compound & space group & system & method & result \\
\hline
PtRu & R-3m & on the lattice of PtCu & r2SCAN & density of states N(E) averaged over approximately E$_{F}$ ± 0.2 eV 1.151 states/eV per atom; mean Fermi speed 5.369 10⁵ m/s; direction-averaged Drude plasma frequency 8.998 eV; intraband plasma frequency ω$_{p}$ (E ∥ ab) 8.829 eV; unscreened plasma frequency along c 9.327 eV; orientationally averaged ρλ figure of merit 3.955 10⁻¹⁶ Ω m² \\
B19 TiPd & - & - & LDA & density of states N(E) averaged over approximately E$_{F}$ ± 0.2 eV 1.197 states/eV per atom; mean Fermi speed 2.957 10⁵ m/s \\
La$_{2}$Pd$_{2}$PSbO$_{2}$ & P4mm & on the lattice of La2Pd2PAsO2 & PBEsol & density of states N(E) averaged over approximately E$_{F}$ ± 0.2 eV 0.410 states/eV per atom \\
MoHf$_{2}$S$_{6}$ & R$\bar{3}$ & - & optB88-vdW & density of states N(E) averaged over approximately E$_{F}$ ± 0.2 eV 0.421 states/eV per atom; DOS spin polarization near E$_{F}$ 87.46 %; highest spin moment of any atom 1.474 μ_B \\
RuCuNiAl$_{3}$ & P3m1 & - & SCAN & density of states N(E) averaged over approximately E$_{F}$ ± 0.2 eV 0.486 states/eV per atom \\
Ga$_{2}$Se$_{2}$Te & R$\bar{3}$m & on the lattice of Sb2Se2Te & LDA (VWN) & density of states N(E) averaged over approximately E$_{F}$ ± 0.2 eV 0.626 states/eV per atom \\
HfPdAgAl & F$\bar{4}$3m & - & PBEsol & density of states N(E) averaged over approximately E$_{F}$ ± 0.2 eV 0.393 states/eV per atom; mean Fermi speed 5.264 10⁵ m/s; modulus of rigidity (Hill average) 27.31 GPa; aggregate Young's modulus Y (VRH) 77.34 GPa; elastic stiffness c11 165.4 GPa; elastic stiffness c12 147.2 GPa \\
ReAg$_{8}$ & I4/mmm & on the lattice of RePt8 & r2SCAN & density of states N(E) averaged over approximately E$_{F}$ ± 0.2 eV 0.456 states/eV per atom; DOS spin polarization near E$_{F}$ -30.36 %; highest spin moment of any atom 2.118 μ_B \\
CdPbSn$_{2}$Te$_{4}$ & P2/m & on the lattice of MgPbSn2Te4 & PBEsol & density of states N(E) averaged over approximately E$_{F}$ ± 0.2 eV 0.157 states/eV per atom \\
LaPtGe$_{2}$Sn & I4mm & - & rev-vdW-DF2 & density of states N(E) averaged over approximately E$_{F}$ ± 0.2 eV 0.284 states/eV per atom; modulus of rigidity (Hill average) 19.36 GPa; aggregate Young's modulus Y (VRH) 53.88 GPa; elastic stiffness c11 115.5 GPa; elastic stiffness c12 82.49 GPa; elastic stiffness c13 59.27 GPa \\
SrNiGe & P4/nmm & - & WC & density of states N(E) averaged over approximately E$_{F}$ ± 0.2 eV 0.808 states/eV per atom \\
LaScS$_{2}$ & R$\bar{3}$m & - & r2SCAN & density of states N(E) averaged over approximately E$_{F}$ ± 0.2 eV 0.501 states/eV per atom; mean Fermi speed 5.852 10⁵ m/s; direction-averaged Drude plasma frequency 5.267 eV; intraband plasma frequency ω$_{p}$ (E ∥ ab) 5.101 eV; unscreened plasma frequency along c 5.585 eV; orientationally averaged ρλ figure of merit 13.08 10⁻¹⁶ Ω m² \\